Computed values

Fr2Te3 (Cmc21), (110) surface, 20.8 Å film
functional: r2SCAN+D4
ionization energy: 4.06 eV

Mo₃S₅Te, iodine dopant on a sulfur site (site 3 of 5) in a sheet, 1 in 15
functional: HSEsol
remark: doubtful
ionization energy: 4.62 eV

MgCuAs, film, in (112̄0) orientation,, about 8 Å thick (on the ordered crystal's own axes), with Zn for the outermost Mg
functional: HSEsol+SOC
ionization energy: 4.83 eV

PbSnSe2 (P4/nmm), (001) surface, 12.1 Å film
functional: DFT-LDA
ionization energy: 4.24 eV

Mg₂Sn₂GeO₈ (C2/m), (1 0 0) slab, 15.0 Å film
functional: DFT (PBEsol)
ionization energy: 6.46 eV

BaBF₅ (Pmn2₁), (1 0 0) slab, 9.9 Å film
functional: DFT (PBEsol)
ionization energy: 8.05 eV

Ga₄BAs₄Sb (R3m), (112̄0) slab, 3.9 Å film
functional: HISS
ionization energy: 5.95 eV

Mo2S3Te (P2/m), sheet, 2 layers
functional: N12-SX
ionization energy: 4.63 eV

CoVO4 (C2/m), (001) surface, 17.8 Å film
functional: r2SCAN+rVV10
ionization energy: 6.24 eV

FrGaP (Immm), (100) surface, 3.9 Å film
functional: r2SCAN+SOC
ionization energy: 3.67 eV

Cs₂CaClI₃ (Immm), (0 1 0) slab, 15.1 Å film
functional: SG4
ionization energy: 5.36 eV

InAlPSb (P3m1), (112̄0) slab, 10.6 Å film
functional: HISS
ionization energy: 5.32 eV

GaB₂As₂Sb (Imm2), (1 0 0) slab, 7.1 Å film
functional: DFT-LDA
ionization energy: 4.83 eV

4H-Ge, (101̄1) slab, 7.6 Å film, hydrogen-capped
functional: hybrid DFT (HSE06)
ionization energy: 4.98 eV

IrAsTe (P2₁/c), (0 0 1) slab, 9.3 Å film
functional: DFT-LDA
ionization energy: 4.92 eV

TiSn₃S₂Se₆, ultrathin sheet
functional: SCAN
ionization energy: 6.24 eV

Mg₅ZnO₆ (P4̄m2), (1 1 0) slab, 7.9 Å film
functional: DFT-LDA
ionization energy: 5.18 eV

TaGaOCl₄ (C2), ultrathin sheet, 2 layers
functional: hybrid DFT (HSE06)
ionization energy: 7.46 eV

AgS₂ (Fmmm), ultrathin sheet, 1 layer
functional: DFT-LDA
ionization energy: 5.68 eV

Cd₂ZnTe₃ (Cc), (0 1 0) slab, 13.5 Å film
functional: vdW-DF2
ionization energy: 5.50 eV

CdZn₂O₃ (Cc), (0 1 0) slab, 10.1 Å film
functional: r2SCAN+D4
ionization energy: 5.69 eV

LaYCrN4 (P21/m), (110) surface, 7.6 Å film
functional: DFT (r2SCAN)
ionization energy: 4.00 eV

SbBO3, Ti substituting for Sb in a sheet, 1 in 6
functional: r2SCAN+D3(BJ)
remark: doubtful
ionization energy: 4.12 eV

HfZrVS₆ (Cm), ultrathin sheet, 1 layer
functional: HSE06+D3(BJ)
ionization energy: 6.68 eV